DFT results

DFT (r2SCAN) run on TiMgBaSe4 (P4/nbm) finished: lowest q = 0 optical phonon frequency ν_opt (minus sign if imaginary) = 32.08 cm⁻¹, mean electronic dielectric constant ε∞ = 4.702, static refractive index n(0) averaged over directions = 2.168, optical birefringence (extraordinary minus ordinary) = -0.028
r²SCAN+rVV10 run on CoReB2 (Amm2) finished: cell volume per atom = 8.9 Å³ per atom
MACE-MPA-0 (machine-learned potential) run on In3SbSe2 (I4/mmm) finished: enthalpy of formation = -0.33 eV per atom
hybrid DFT (HSE06) run on InRh2Y2 (Immm) finished: D(E) averaged from about 0.2 eV below to about 0.2 eV above EF = 0.468 states/eV per atom, VRH shear modulus G = 32.30 GPa, Hill Young's modulus EH = 88.06 GPa, Poisson's ratio (Voigt–Reuss–Hill average) = 0.363, speed of sound (longitudinal, polycrystalline) = 4.388 km s⁻¹, transverse sound velocity vt of the polycrystalline aggregate = 2.033 km s⁻¹
hybrid DFT (HSE06) run on TaAlPb2O6 (Fm-3m), pressure: 6 GPa (remark: without LO-TO splitting) finished: ω_max(Γ) = 881 cm⁻¹
hybrid DFT (HSE06) run on Ru3Ti2Zr (P4/mmm) finished: lowest q = 0 optical phonon frequency ν_opt (minus sign if imaginary) = 109.2 cm⁻¹
hybrid DFT (HSE06) run on MgCa2F6 (P-31m), +3% uniaxial strain along [0001], other dimensions held finished: calculated minimum direct energy gap = 8.982 eV
DFT-PBEsol run on Cd6Ni3RhCo2 (Immm), lattice parameters set to Co2RhNi3Zn6 values (remark: without LO-TO splitting) finished: ω_max(Γ) = 354 cm⁻¹
DFT-PBEsol run on Mg2Si2As3P (C2) finished: enthalpy of formation = -0.32 eV per atom
hybrid DFT (HSE06) run on Pt2Ta (I4/mmm) finished: calculated energy band gap = 0.00 eV
DFT (LDA) run on YNiAl (P-62m) (remark: doubtful: it includes the strain energy of another functional's geometry) finished: enthalpy of formation = -0.59 eV per atom
r²SCAN+rVV10 run on Ge3S5Se (Cm) finished: cell volume per atom = 20.4 Å³ per atom